hexagonal Ge6 Hf1 Ni6 (space group P6/mmm)
functional: PET-OMat-S (machine-learned potential)
bulk modulus: 145 GPa

orthorhombic Al3 Fe4 Ni1 (space group Cmmm)
functional: PET-OMat-S (machine-learned potential)
bulk modulus: 128 GPa

tetragonal Al5 Ni1 (space group P4/mmm)
functional: MACE-MPA-0 (machine-learned potential)
bulk modulus: 100 GPa

tetragonal Ag1 Al1 Cd1 Hg1 Te4 (space group I4̄)
functional: DFT-PBEsol
bulk modulus: 45 GPa

Zr4GaPN2 (space group P-6m2)
functional: DFT-PBEsol
bulk modulus: 170 GPa

orthorhombic Ge3 Pt2 W1 (space group Pmc2₁)
functional: PET-OMAD-S (machine-learned potential)
bulk modulus: 186 GPa

monoclinic Ca3 Ge2 O8 Pb1 (space group C2)
functional: SevenNet-0 (machine-learned potential)
bulk modulus: 86 GPa

tetragonal Al2 C1 Sc4 Si1 Zr2 (space group I4/mmm)
functional: GAM
bulk modulus: 102 GPa

cubic Cu3 Mg1 O4 (space group Pm3̄m)
functional: DFT-PBEsol
bulk modulus: 194 GPa

tetragonal Ag1 Cu1 Ni2 Ti8 (space group I4/mmm)
functional: EAM (force field)
bulk modulus: 104 GPa

monoclinic As1 In3 P1 Sb1 (space group Pm)
functional: DFT-PBEsol
bulk modulus: 53 GPa

orthorhombic Co4 Ni1 (space group Immm)
functional: DFT-PBEsol
bulk modulus: 241 GPa

cubic Be1 S4 Zn3 (space group P4̄3m)
functional: DFT-PBEsol
bulk modulus: 83 GPa

monoclinic Al1 In4 P4 Sb1 (space group Cm)
functional: DFT-PBEsol
remark: doubtful: it relaxed to a cell whose proportions differ from the given one's by over 8%
bulk modulus: 62 GPa

tetragonal Cr8 Ru1 (space group I4/mmm)
functional: DFT-r2SCAN
bulk modulus: 283 GPa

monoclinic As1 Sc3 Te3 (space group P2₁/m)
functional: DFT-PBEsol
bulk modulus: 50 GPa